Calculated properties

Within PBE+D3(BJ), HfVS4 [No. 187] (at the lattice parameters of MoVS4) is found to have a nearest-neighbor distance averaged over all atoms of 2.401 angstrom and a ⟨d_NN⟩ (Hf site, 6-fold coordination) of 2.466 angstrom.
A sheet of TaMoS2Se2 was studied in DFT (PBE), where its nearest-neighbor distance averaged over all atoms equals 2.477 angstrom, its vertical distance between the top and bottom atoms equals 3.452 angstrom, its unit-cell edge length a equals 3.343 angstrom, its b-axis length equals 5.779 angstrom and its ⟨d_NN⟩ (Ta site, 6-fold coordination) equals 2.526 angstrom.
Nb2O5 [No. 55] (+1.5% (010) biaxial strain, out-of-plane dimension fixed) was studied in DFT (PBE), where its nearest-neighbor distance averaged over all atoms equals 1.857 angstrom, its shortest Nb–neighbor distance in the first coordination shell equals 1.800 angstrom and its d_max from Nb to its first coordination shell equals 2.103 angstrom.
SnGe2O6 [No. 5] (+2.4% (001) biaxial strain, out-of-plane dimension fixed) was studied in r2SCAN meta-GGA, where its nearest-neighbor distance averaged over all atoms equals 1.770 angstrom, its shortest O–neighbor distance in the first coordination shell equals 1.739 angstrom and its d_max from O to its first coordination shell equals 1.949 angstrom.
Within DFT (PBEsol), Fe2O3 [R-3c] (+1.5% biaxial strain in the (10-10) plane, other dimensions held) is found to have a nearest-neighbor distance averaged over all atoms of 1.888 angstrom, a shortest O–neighbor distance in the first coordination shell of 1.884 angstrom and a d_max from O to its first coordination shell of 1.962 angstrom.
Within DFT (PBE), MgAl2O4 [No. 74] (+2.4% (010) biaxial strain, out-of-plane dimension fixed) is found to have a nearest-neighbor distance averaged over all atoms of 1.889 angstrom, a shortest O–neighbor distance in the first coordination shell of 1.813 angstrom and a d_max from O to its first coordination shell of 2.113 angstrom.
Within DFT-LDA, Ru2RhCo [P2/m] (+2.25% shear strain between [100] and [010]) is found to have a nearest-neighbor distance averaged over all atoms of 2.565 angstrom, a shortest Rh–neighbor distance in the first coordination shell of 2.565 angstrom and a d_max from Rh to its first coordination shell of 2.616 angstrom.
Within DFT (PBE), NaBiF2Br2 [No. 99] (at the lattice parameters of NaBiF2Cl2) is found to have a nearest-neighbor distance averaged over all atoms of 2.599 angstrom and a ⟨d_NN⟩ (Br site, 13-fold coordination) of 3.205 angstrom.
Within DFT-LDA, PdNiGeSi [No. 26] (uniaxial ε_[100] = +2.4%, ε_⊥ = 0) is found to have a nearest-neighbor distance averaged over all atoms of 2.347 angstrom, a shortest Si–neighbor distance in the first coordination shell of 2.333 angstrom and a d_max from Si to its first coordination shell of 2.449 angstrom.
Ta2NbC3 [No. 143] (at the lattice parameters of Ta2NbN3) was studied in DFT (PBEsol), where its nearest-neighbor distance averaged over all atoms equals 2.115 angstrom and its ⟨d_NN⟩ (C site, 5-fold coordination) equals 2.132 angstrom.
V4AlN3 [No. 194] (at the lattice parameters of Cr4AlN3) was studied in DFT (PBEsol), where its nearest-neighbor distance averaged over all atoms equals 2.066 angstrom and its average V-site bond length (first coordination sphere) equals 1.998 angstrom.
Within r2SCAN meta-GGA, ordered Ba0.5Sr0.5HfO3 [No. 225] (remark: doubtful: the cell's symmetry or starting geometry may have kept it from a lower structure) is found to have a nearest-neighbor distance averaged over all atoms of 2.246 angstrom, a unit-cell edge length a of 8.297 angstrom and a ⟨d_NN⟩ (Sr site, 4-fold coordination) of 2.933 angstrom.